DFT-r2SCAN gives an unsupported nanowire of diameter 1.23 nm with its axis along [001], made of orthorhombic titanium disilicide (TiSi2) (space group Cmcm) (30 atoms/cell, cell formula Ti10Si20) (remark: not checked against measurements) an excess energy with respect to bulk at 0 K of 0.550 eV per atom and an excess energy normalized by the nominal surface area at 0 K of 1.91 J/m^2.
DFT-r2SCAN predicts that a W dopant on a C site in 4H-carborundum (4H, C(h) site, q = +2, W off-site in an interstitial-vacancy-like geometry) has a distance r(W–Si) to the nearest Si (counting atoms neighbouring W or its initial position) of 2.21 angstrom, a radial force constant for the shortest W–Si contact (counting Si atoms neighbouring W or its unrelaxed site) of 21.2 eV/Å², a W–C distance for the 2 nearest C atoms among the neighbors of W and of its initial site of 2.22 angstrom, a longitudinal force constant between W and each of the 2 nearest C atoms neighboring it or its starting site of 10.2 eV/Å², a d(W–Si) for the 2nd–3rd closest Si neighboring W or its starting site of 2.32 angstrom and a W–Si bond-stretching force constant k (2nd–3rd closest Si among the neighbours of W and of its original site) of 13.6 eV/Å².
r2SCAN+rVV10 on rescaled r2SCAN geometries predicts that F diffusing interstitially in trigonal ditantalum carbide (Ta2C) (space group P-3m1) (remark: not checked against measurements) has a migration energy for three-dimensional diffusion excluding zero-point energy of 5.32 eV and a 3D diffusion barrier with r2SCAN zero-point correction of 5.31 eV.
HISS predicts that a Sb dopant on a N site in wurtzite aluminium nitride (spin state with total moment 0 μB for defect charge +6 and 1 μB for defect charge +5) (remark: one charge is never the lowest (negative U); an unsure charge correction; such values missed their lab check) has an Eem for electron capture at q = +6 (vertical, if radiative) of 4.04 eV, a vertical photoionisation energy for electron release from charge state +5 of 6.42 eV, a photon energy of vertical emission on hole capture at charge +5, if radiative of 0.20 eV and a Franck-Condon photoionization energy for hole release from charge +6 of 2.58 eV.
r2SCAN ΔSCF on r2SCAN+rVV10 geometries gives a surface Zn atom (bonded to 5 O; 1.2 Å below the adsorbate-free surface's top heavy atom; one of 2 alike) beside intact adsorbed iPrOH on hydroxyl-terminated wurtzite ZnO(0001) with bridging OH at a surface density of 5.6 nm⁻² (θ = 0.92 nm⁻²) (remark: the slab has an unscreened polarization field; at best metastable, as a reacted form is lower; a bond of the surface opens) a Zn 2p3/2 final-state shift vs. the substrate line of 0.33 eV.
r2SCAN on HSE06 geometries gives a defect pair of an Al dopant on a Hf site and a F dopant on an O site in orthorhombic hafnium(IV) oxide (HfO2) (space group Pca21) (charge -1, spin 1/2, on the O site with 3 Hf at a mean 2.10 Å, about C1 symmetry, nucleus: Hf with 7 O at 2.04 to 2.27 Å, 5.94 Å from the atom with the most spin) (remark: this charge is never the stable one; the electron may be partly the host's own) a spin-up minus spin-down electron count in the atom's Voronoi cell of 0.004 electrons.
r2SCAN ΔSCF on r2SCAN+rVV10 geometries predicts that a C atom (in CH5OSi; bonded to 3 H and Si) of the adsorbed product of the step O-SiHMe(OEt)* + H2O → O-SiHMe(OH)* + EtOH (earlier: SiHMe(OEt)2 binds at O-H and loses OEt as EtOH) on amorphous SiO2 with 4.1 OH groups/nm² (θ = 0.69 nm⁻²) (remark: not checked against measurements; one small patch, and a learned potential made the glass; the surface is metastable, as it has a lower form; the product may have lower forms) has a core-level C 1s binding-energy shift (relative to C bonded to 3 H and Si in gaseous SiHMe(OEt)2) of 0.11 eV, an initial-state part of the C 1s shift (relative to C bonded to 3 H and Si in gaseous SiHMe(OEt)2) of 0.54 eV and a final-state (screening) part of the C 1s shift (relative to C bonded to 3 H and Si in gaseous SiHMe(OEt)2) of -0.43 eV.
rev-vdW-DF2 + harmonic transition-state theory gives inward diffusion of O at the Si-terminated (10-11) facet of the hexagonal phase of MoSi2 (5.6 at./nm² of adsorbed O (4 per simulation cell), surface-to-subsurface migration of the weakest-bound atom between its most stable sites, final depth up to 2.15 Å, others as surface spectators) (remark: not checked against measurements; rough, as the saddle is mainly a motion of other atoms; the saddle leads to a state with a displaced host atom) a log₁₀(k/s⁻¹) at 200 °C of -8.3, a log₁₀(k/s⁻¹) at 300 °C of -4.5 and a log₁₀(k/s⁻¹) at 400 °C of -1.9.